compound  space group  case  functional  result
tetragonal FeSi$_{2}$  -  -  HSE06  N(E) within ~0.4 eV of E$_{F}$ 0.265 states/eV per atom
HfNbSe$_{4}$  #10  -  HSE06+D3(BJ)  N(E) within ~0.4 eV of E$_{F}$ 0.333 states/eV per atom
Ta$_{2}$NiIrPt$_{2}$Zn$_{2}$  #21  -  HSE06  N(E) within ~0.4 eV of E$_{F}$ 0.385 states/eV per atom; Voigt–Reuss–Hill shear modulus 72.64 GPa; modulus of elasticity (Hill average) 197.5 GPa; highest Gamma-point phonon wavenumber of the calculated cell 224.6 cm⁻¹; enthalpy of mixing ΔH$_{mix}$ from the I$\bar{4}$m2 end members TaIrPtZn and TaNiPtZn 12.78 meV per atom; polycrystalline Poisson's ratio ν (Hill average) 0.360
Cu$_{2}$VTeS$_{3}$  #8  -  r²SCAN+D3(BJ)  N(E) within ~0.4 eV of E$_{F}$ 0.452 states/eV per atom; highest Gamma-point phonon wavenumber of the calculated cell 474.3 cm⁻¹; enthalpy of mixing ΔH$_{mix}$ from the P$\bar{4}$2m end members Cu$_{2}$VS$_{4}$ and Cu$_{2}$VTe$_{4}$ -16.51 meV per atom
GeP$_{2}$  #205  -  LDA  N(E) within ~0.4 eV of E$_{F}$ 0.261 states/eV per atom
CoGe$_{2}$  #64  (100)-plane biaxial strain: +1.5%  LDA  N(E) within ~0.4 eV of E$_{F}$ 0.486 states/eV per atom; strain energy 5.187 meV per atom; avg. in-plane stress (+ = tension) 3.921 GPa
VMoIr$_{6}$  #225  -  optB88-vdW  N(E) within ~0.4 eV of E$_{F}$ 0.781 states/eV per atom
CdHg$_{3}$Bi$_{4}$As$_{4}$  #156  -  HSE06  N(E) within ~0.4 eV of E$_{F}$ 0.253 states/eV per atom; enthalpy of mixing ΔH$_{mix}$ from the P3m1 end members HgBiAs and CdBiAs 6.236 meV per atom
Ca$_{3}$YLu$_{2}$Rh$_{6}$  #65  -  HSE06  N(E) within ~0.4 eV of E$_{F}$ 0.268 states/eV per atom; highest Gamma-point phonon wavenumber of the calculated cell 242.7 cm⁻¹; enthalpy of mixing ΔH$_{mix}$ from the P4/mmm end members CaYRh$_{2}$ and CaLuRh$_{2}$ 0.955 meV per atom
W$_{2}$Al$_{2}$S$_{5}$O$_{3}$  #1  -  LDA  N(E) within ~0.4 eV of E$_{F}$ 0.325 states/eV per atom
Ca$_{2}$ZnCdSi$_{2}$  #12  -  optB88-vdW  N(E) within ~0.4 eV of E$_{F}$ 0.254 states/eV per atom
AlB2-type HfB2  P6/mmm  -  optB88-vdW  N(E) within ~0.4 eV of E$_{F}$ 0.100 states/eV per atom
Pd$_{4}$Ag$_{4}$AlGa  #65  -  r2SCAN  N(E) within ~0.4 eV of E$_{F}$ 0.265 states/eV per atom; Voigt–Reuss–Hill shear modulus 45.91 GPa; modulus of elasticity (Hill average) 123.6 GPa; highest Gamma-point phonon wavenumber of the calculated cell 300.6 cm⁻¹; enthalpy of mixing ΔH$_{mix}$ from the I4/mmm end members Pd$_{2}$Ag$_{2}$Al and Pd$_{2}$Ag$_{2}$Ga 0.326 meV per atom; polycrystalline Poisson's ratio ν (Hill average) 0.346
TiRu  P4/mmm  -  SOGGA  N(E) within ~0.4 eV of E$_{F}$ 0.276 states/eV per atom
NbVMn2  Cmmm  -  SG4  N(E) within ~0.4 eV of E$_{F}$ 0.541 states/eV per atom
TaNiCo$_{4}$  #216  -  optB88-vdW  N(E) within ~0.4 eV of E$_{F}$ 1.525 states/eV per atom; spin polarisation near the Fermi level -52.43 %; maximum site-projected spin moment 0.944 μB